First-principles data

hybrid DFT (HSE06) gives a native arsenic interstitial in α-BaZn$_2$As$_2$ in Pnma, #62 (remark: further charges may be stable) a (1+/1-) defect level above the top of the valence band of 0.25 eV and a (1+/1-) defect level below the bottom of the conduction band of 0.53 eV.